Simulation summary

The Cᵢ defect in nickel germanide (Ni₃Ge₂) [P6̄m2] was studied in DFT (r2SCAN), where its binding energy of one added C atom equals -2.48 eV, its volume that one added C atom takes up equals 11.0 Å³ and its change of the cell's net moment with one C atom added equals 0.00 μB. HoSeCl [Pmmn] was studied in hybrid DFT (HSE06) (remark: 4f levels left out), where its theoretical least direct gap equals 3.17 eV and its theoretical band gap with spin-orbit coupling equals 3.04 eV. chalcopyrite BeSnAs2 [I-42d] was studied in hybrid DFT (HSE06), where its theoretical least direct gap equals 1.51 eV and its theoretical band gap with spin-orbit coupling equals 1.19 eV. Cu₂GeO₃ [Cc] was studied in DFT (r2SCAN), where its density equals 5.52 g/cm³, its energy above competing phases equals 182 meV/atom and its cohesive energy equals 4.35 eV/atom. Within DFT (r2SCAN), titanium tin nitride (Ti₆Sn₂N) [Fm3̄m] is found to have a largest atomic moment of 0.41 μB, a magnetisation of 0.00 T, a size of the spin polarisation at Fermi level of 0.00 % and a lead of parallel spins over the best other order of -11 meV per magnetic atom. SrPbSiO₅ [C2/c] was studied in DFT (r2SCAN), where its density equals 6.09 g/cm³, its energy above competing phases equals 21 meV/atom and its cohesive energy equals 5.32 eV/atom. normal spinel Mg₂TiO₄ was studied in r2SCAN, at 300 K with vibrations, where its volume at 300 K with vibrations by r2SCAN equals 10.63 Å³ per atom. LaMg₄Zn intermetallic [P6̄m2] was studied in revTPSS, where its formation energy equals -0.09 eV per atom. Within DFT (r2SCAN), CaYScTiO₆ [Pc] is found to have a shear modulus of 98 GPa and a Young's modulus of 250 GPa. Within r2SCAN+rVV10, gallium telluride (Ga₂Te₃) [I4̄2d] is found to have a volume of 30.9 Å³ per atom. The (0001) surface of KPa2ZrP4 [R-3m] (another cut) was studied in DFT (r2SCAN), where its surface energy equals 0.83 J/m². Cs2BeI4 [C2/m] was studied in r2SCAN+rVV10, where its volume equals 43.6 Å³ per atom. Within DFT (r2SCAN), sodium barium osmium oxide (NaBa₂OsO₆) [Fm3̄m] is found to have a theoretical band gap of 0.00 eV. Within DFT (r2SCAN), Gd2NH3 [I-42d] is found to have a density of 6.86 g/cm³, an energy above competing phases of 44 meV/atom and a cohesive energy of 4.31 eV/atom. barium strontium copper hydride (BaSrCuH₅) [Ama2] was studied in hybrid DFT (HSE06), where its theoretical least direct gap equals 3.18 eV and its theoretical band gap with spin-orbit coupling equals 2.64 eV. Within DFT (r2SCAN), scandium zirconium cobalt silicide (Sc₂ZrCo₃Si₃) [Pnma] is found to have a volume of 14.7 Å³ per atom. hafnium zirconium germanide (Hf₂Zr₃Ge₅) [R3̄m] was studied in DFT (PBEsol), where its formation energy equals -0.74 eV per atom. Within hybrid DFT (HSE06), CsAlSi₄Te₁₀ [I4̄] is found to have a theoretical band gap of 2.35 eV. Within r2SCAN+rVV10, Rh2BiSb [Amm2] is found to have a volume of 18.9 Å³ per atom. A dilute Cu solute in Ta4WSi3 [I4/mcm] was studied in DFT (r2SCAN), where its heat of solution of Cu equals 0.63 eV, its heat of solution of Cu at saturation equals 0.77 eV, its change of volume by one atom of Cu equals 0.1 Å³ and its excess of the heat at saturation over that from the element equals 0.14 eV. Ba3Ru2O7 [I4/mmm] was studied in DFT (r2SCAN), where its shear modulus equals 68 GPa and its Young's modulus equals 175 GPa. Within DFT (r2SCAN), the (21̄1) surface of Rb₂MgZn₂Si₂H₁₀ [P1̄] is found to have a surface energy of 0.13 J/m². Within DFT (r2SCAN), chromium tin fluoride (Cr₂SnF₈) [P1̄] is found to have a formation energy of -2.90 eV per atom. Within DFT (r2SCAN), Li₂Ca₂MgSn₂Te₆ [R3̄m] is found to have a density of 4.87 g/cm³, an energy above competing phases of 42 meV/atom and a cohesive energy of 3.32 eV/atom. The (411) surface of LaMg8 [I4/mmm] was studied in DFT (r2SCAN), where its surface energy equals 0.80 J/m². Within DFT (r2SCAN), the (101̄2) surface of scandium tungsten carbide (ScWC₂) [P6₃/mmc] is found to have a work function of 4.46 eV. Within r2SCAN+D4, NbTe2Br2 [C2/m] is found to have a volume of 29.9 Å³ per atom. silver copper vanadium fluoride (Ag₁₁CuV₁₂F₇₂) [P2/m] was studied in DFT (r2SCAN) (remark: the magnetic order is undecided), where its largest atomic moment equals 0.55 μB and its magnetisation equals 0.00 T. Within DFT (r2SCAN), cobalt silicide (Co₃Si₇) [Im3̄m] is found to have a net magnetic moment of 0.00 μB per atom. Within DFT (r2SCAN), Pd₄GaAl₃ intermetallic [R3] is found to have a net magnetic moment of 0.00 μB per atom. The (001) surface of Ti₂Re intermetallic [I4/mmm] was studied in DFT (r2SCAN), where its work function equals 3.51 eV. Within DFT (r2SCAN), the (001) surface of BaRuIrAs2 [I-4m2] is found to have a surface energy of 0.66 J/m².